With GGA-PBEsol, we obtain for a single Pd adatom at a close-packed step of V(110) a distance to the nearest V atom at the step's foot of 2.47 Å, a net Bader charge at the bottom of the step of -0.90 e and a magnitude of the Hirshfeld-partitioned spin moment at the step foot of 0.00 μB.